Computed values

| Crystal | Case | Theory | Remark | Vacancy-mediated migration barrier of substitutional Cl on Cu sites along [-101], as an Cl–vacancy pair [eV] | Vacancy-mediated migration barrier of substitutional Cl on Cu sites along [1-21], as an Cl–vacancy pair [eV] |
|---|---|---|---|---|---|
| Cl diffusion along the coincidence interface of Cu(111) with Ta-terminated trigonal Ta2N(0001) | matched at 13:9 surface cells, rotated by 13.9°, Ta2N strained by -1.2% and -1.2% | r2SCAN meta-GGA | this method missed its lab check; an idealized interface | 1.81 | 1.81 |
| Cl diffusion along the coincidence interface of Cu(111) with Ta-terminated rock-salt TaN(111) | matched at 13:9 surface cells, rotated by 13.9°, TaN strained by -2.3% and -2.3% | r2SCAN meta-GGA | this method missed its lab check; an idealized interface | 2.01 | 2.01 |